revPBE run on TaW4CN4 (#187), +3% equibiaxial strain in (0001), other strain components zero (remark: doubtful: the k-mesh, or the interpolation on it, may be too coarse) finished: mean density of states in a window of roughly ±0.2 eV centred on E_F = 0.429 states/eV per atom
PW91 run on BiPd (#194), under uniaxial strain of +1.6% in the [1-100] direction finished: mean density of states in a window of roughly ±0.2 eV centred on E_F = 0.505 states/eV per atom, average Fermi velocity = 8.357 10⁵ m/s, energy relative to the unstrained structure = 0.649 meV atom⁻¹, uniaxial stress (tension positive) = 0.551 GPa
r2SCAN meta-GGA run on Hf2Ge (I4/mcm), -1.5% biaxial strain in the (100) plane finished: mean density of states in a window of roughly ±0.2 eV centred on E_F = 0.304 states/eV per atom, average in-plane stress (tensile positive) = -4.884 GPa
DFT (PBE) run on In (Im-3m) finished: mean density of states in a window of roughly ±0.2 eV centred on E_F = 0.481 states/eV per atom, average Fermi velocity = 14.35 10⁵ m/s, stiffness matrix element C11 = 34.60 GPa, stiffness matrix element C12 = 35.70 GPa, stiffness matrix element C44 = 9.27 GPa, G_Hill = 2.84 GPa [measured: In (face-centred tetragonal, I4/mmm): shear modulus 3.73 GPa]
DFT-LDA run on Pt2Sb3 (#194) (remark: doubtful) finished: mean density of states in a window of roughly ±0.2 eV centred on E_F = 0.583 states/eV per atom
BLYP run on Y2PtZn (P4/mmm), +0.5% biaxial strain in the (001) plane finished: mean density of states in a window of roughly ±0.2 eV centred on E_F = 0.616 states/eV per atom, average Fermi velocity = 4.708 10⁵ m/s, energy relative to the unstrained structure = 0.449 meV atom⁻¹, average in-plane stress (tensile positive) = 0.676 GPa
DFT (PBE) run on Cu2TlSe2 (#139), under uniaxial strain of +3% in the [100] direction finished: mean density of states in a window of roughly ±0.2 eV centred on E_F = 0.537 states/eV per atom, energy relative to the unstrained structure = 3.024 meV atom⁻¹, uniaxial stress (tension positive) = 1.638 GPa
r²SCAN+rVV10 run on PdAu2In2Sb (#115) finished: mean density of states in a window of roughly ±0.2 eV centred on E_F = 0.319 states/eV per atom
PW91 run on TaTi3Si4 (#47), ε_biax = +4.5% in the (001) plane finished: mean density of states in a window of roughly ±0.2 eV centred on E_F = 0.611 states/eV per atom
DFT (PBEsol) run on Ni3PdGeSi3 (#6) finished: mean density of states in a window of roughly ±0.2 eV centred on E_F = 0.278 states/eV per atom
DFT (PBEsol) run on Ni2Cu3Al3 (#99), at 5 gigapascals finished: mean density of states in a window of roughly ±0.2 eV centred on E_F = 0.386 states/eV per atom
DFT (PBEsol) run on HfZr2TiN4 (C2/m), +1% uniaxial strain along [001] finished: mean density of states in a window of roughly ±0.2 eV centred on E_F = 0.363 states/eV per atom, energy relative to the unstrained structure = 1.194 meV atom⁻¹, uniaxial stress (tension positive) = 3.555 GPa
r2SCAN meta-GGA run on Zr2CSn MAX phase (P63/mmc), +1.5% biaxial strain in the (0001) plane finished: mean density of states in a window of roughly ±0.2 eV centred on E_F = 0.360 states/eV per atom, energy relative to the unstrained structure = 6.339 meV atom⁻¹, average in-plane stress (tensile positive) = 3.819 GPa
DFT (PBEsol) run on ZrTa (#164) finished: mean density of states in a window of roughly ±0.2 eV centred on E_F = 1.512 states/eV per atom, average Fermi velocity = 2.942 10⁵ m/s
TPSS run on Pt2GaSb (#31), ε_biax = +2.4% in the (001) plane finished: mean density of states in a window of roughly ±0.2 eV centred on E_F = 0.267 states/eV per atom
DFT-LDA run on SnSi3C2Ge2 (#25), under uniaxial strain of -0.75% in the [010] direction finished: mean density of states in a window of roughly ±0.2 eV centred on E_F = 0.240 states/eV per atom
r²SCAN+D3(BJ) run on CuSn2ZnO4 (#99), at 2 gigapascals finished: mean density of states in a window of roughly ±0.2 eV centred on E_F = 0.201 states/eV per atom
PBEsol+SOC run on Ge5Sn (#119) (remark: doubtful) finished: mean density of states in a window of roughly ±0.2 eV centred on E_F = 0.046 states/eV per atom
DFT (PBE) run on TaWN2 (Pmm2), +1.5% biaxial strain in the (100) plane finished: mean density of states in a window of roughly ±0.2 eV centred on E_F = 0.417 states/eV per atom, average Fermi velocity = 4.805 10⁵ m/s, energy relative to the unstrained structure = 10.01 meV atom⁻¹, average in-plane stress (tensile positive) = 10.12 GPa
DFT (PBEsol) run on HfTiNbN3 (#156), ε_biax = -2.4% in the (0001) plane finished: mean density of states in a window of roughly ±0.2 eV centred on E_F = 0.381 states/eV per atom, energy relative to the unstrained structure = 17.50 meV atom⁻¹, average in-plane stress (tensile positive) = -11.31 GPa
DFT (PBEsol) run on WVTe4, sheet, on the lattice of WMoTe4 finished: mean density of states in a window of roughly ±0.2 eV centred on E_F = 0.601 states/eV per atom, spin polarisation near the Fermi level = -18.12 %, largest on-site spin moment = 0.369 μB
WC run on PdNi3Si4 (#6), under uniaxial strain of -1.2% in the [001] direction finished: mean density of states in a window of roughly ±0.2 eV centred on E_F = 0.249 states/eV per atom
DFT-LDA run on Ti2CN (#164), under uniaxial strain of +1.5% in the [0001] direction finished: mean density of states in a window of roughly ±0.2 eV centred on E_F = 0.409 states/eV per atom, average Fermi velocity = 3.801 10⁵ m/s
GFN1-xTB (tight binding) run on NbSSe (#164) finished: mean density of states in a window of roughly ±0.2 eV centred on E_F = 1.522 states/eV per atom